rev-vdW-DF2 gives a V_In^{0} center (site 1 of 3) in indium aluminum arsenide (In5AlAs6) [No. 2] (36-atom cell) a N(E) within ~0.4 eV of EF of 0.405 states/eV per atom. MACE-MPA-0+D3(BJ) (machine-learned potential) gives a free-standing 2D crystal of YSiTe3 [No. 162] (2 layers) a cleavage energy of 0.40 J/m2. DFT (LDA) predicts that the (110) surface of Zr3ZnO [Cmcm] (6.5 Å film) (remark: doubtful: it includes the strain energy of another functional's geometry) has a γ_surf of 2.26 J/m2. SevenNet-0 (machine-learned potential) gives the (10-11) surface plane of CoNi4 intermetallic [No. 166] (6.3 Å film) a γ_surf of 2.02 J/m2. DFT-PBEsol predicts that tantalum tungsten carbide (Ta3WC4) [No. 12] has a volume of 10.8 Å3/atom. HLE17 predicts that the (100) AlB2PAs2 surface [No. 44] (5.3 Å film) has a calculated energy gap of 0.16 eV. DFT-HSE06 gives ordered Ba1.5Sr0.5RhH5 [No. 25] a ΔH_mix relative to Sr2RhH5 (I4mm) and Ba2RhH5 (I4mm) of 6.932 meV atom⁻¹. HSEsol gives the (11-20) surface of Sr2PdCuAs2 [P-6m2] (8.4 Å film) a work function φ of 3.85 eV. DFT-r2SCAN gives a Li_Ga center (site 1 of 3) in barium silver gallium germanide (Ba2AgGa4Ge3) [No. 21] (1 in 12) an a of 6.567 angstrom, a b of 6.586 angstrom, a length of lattice vector c of 10.54 angstrom, a mean distance between the dopant and its 4 nearest neighbours of 2.722 angstrom and a ΔV/V (per-atom volumes) of -0.766 %. DFT-HSE06 predicts that the (0001) surface plane of Cu3In2 intermetallic [No. 164] (5.4 Å film) has a calculated energy gap of 0.00 eV. DFT-r2SCAN gives a V_Ba^{0} center in BaPt2CuGa4 intermetallic [No. 166] (32-atom cell) a N(E) within ~0.4 eV of EF of 0.350 states/eV per atom. mBEEF gives a neutral Y interstitial in Y8GaAl2 [P-1] (33-atom cell) a N(E) within ~0.4 eV of EF of 0.882 states/eV per atom.